Computed values

MgCdHg4Te6 (P3m1), +1.5% biaxial strain in the (0001) plane; MN15; theoretical VBM–CBM gap 1.0 eV
HfZrNbTe<sub>6</sub> (P3m1); HSE12s+SOC; theoretical VBM–CBM gap 0.0 eV
monoclinic Ga<sub>2</sub>O<sub>3</sub>, -1% biaxial strain in the (001) plane; HSE06 hybrid DFT; theoretical VBM–CBM gap 4.3 eV; vs measured: unstrained Ga2O3 (C2/m): band gap = 4.9 eV (direct)
ordered Ga<sub>0.25</sub>Al<sub>0.75</sub>P (P3m1), on the lattice of GaAl3As4; r2SCAN+D3(BJ); theoretical VBM–CBM gap 1.9 eV